First-principles data

crystal; symmetry; system; method; remark; result
Na2AlGaS3Te; P1; -; DFT (LDA); -; volume 23.7 Å³ per atom
SrMn₂P₂; P-3m1; at the lattice parameters of CaMn₂P₂; DFT-HSE06; "doubtful: it relaxed to a cell whose proportions differ from the given one's by over 8%; without LO-TO splitting"; highest phonon wavenumber at q = 0 (without LO–TO splitting) 300 1/cm
ordered GaP₀.₅Sb₀.₅; R3m; -2.4% [0001] uniaxial strain; DFT-PBEsol; -; "density of electronic states g(E) within roughly 0.2 eV on either side of the Fermi level 0.042 states/eV per atom; ΔE vs. the undeformed cell 5.418 meV/atom; uniaxial tensile stress (negative in compression) -2.977 GPa"
YPbO₂Cl; I4mm; -; MVS; -; computed band gap 4.03 eV